First-principles data

Compound, Space group, Case, Theory, Remark, Result, experimental value
Ga2Al2GeO8, C2/m, -, PBEsol, -, transverse speed of sound in a polycrystal 4.316 km/s; elastic Debye temperature 656.5 K, -
Si7Ge, Cm, "Ga substituting for Ge, 1 in 4", r²SCAN, doubtful: it includes the strain energy of another functional's geometry, substitution energy 0.49 eV, -
AlWZrC, P-6m2, "N_i^0, supercell size: 32 atoms, reference: pure elements", PW91, doubtful: it includes the strain energy of another functional's geometry, formation energy -1.12 eV, -
BiSbTe3, R3m, "ultrathin sheet, 2-layer", r2SCAN+D3(BJ), -, cleavage energy 0.33 J/m², -
2H-WS2, P63/mmc, "W_S^0, 24-site supercell", rev-vdW-DF2, -, mean outward shift of the defect site's first shell of neighbours -0.075 Å; largest shift of a host atom 0.090 Å, -
NbTaO5, Pmn21, "(100) slab, 5.7 Å thick film", PBEsol, -, electron affinity 3.76 eV, -
ordered Fe2Si0.5Ge0.5O4, F-43m, -, CHGNet 0.3.0 (machine-learned potential), -, bulk modulus 129 GPa, -
ordered In0.75Ga0.25Te0.5Se0.5, P3m1, -, PBE+D3(BJ), -, calculated gap between filled and empty levels 0.141 eV, -
D0c AlPt3, -, -, PBEsol, -, density of states within about 0.2 eV of the Fermi level 0.491 states/eV per atom, -
BiMg2Sb3O12, Cmm2, "V_Mg^0 (site 1 of 2), 36-site supercell", HSE06, doubtful, calculated widest gap near the Fermi level 1.400 eV, -
2H-NbS2, P63/mmc, "ultrathin sheet, 4-layer", PBE+D3(BJ), -, work function 6.08 eV, -
AlAuC2N4, C2/m, -, HSE06, -, calculated widest gap near the Fermi level 3.284 eV; calculated gap between filled and empty levels 3.284 eV, -
WTiN, P3m1, "(11-20) slab, 6.0 Å thick film", PBE, -, surface energy 2.63 J/m², -
Hf3S4Se2, C2/m, "sheet, 2 layers", rev-vdW-DF2, -, ionization potential 6.10 eV, -
α-Ca, -, "(110) slab, 9.6 Å thick film", PBEsol, -, surface energy 0.60 J/m², -
BeNaAs, P63/mmc, -, PBEsol, -, lattice constant a 3.815 Å; lattice constant c 8.853 Å; density 3.182 g/cm³; mean distance to the nearest neighbour 2.509 Å; shortest distance between two atoms 2.203 Å, "a = 3.82, c = 8.948 Å (Ni2In type, X-ray diffraction), density = 3.16 g/cm³ (Ni2In type, directly measured density)"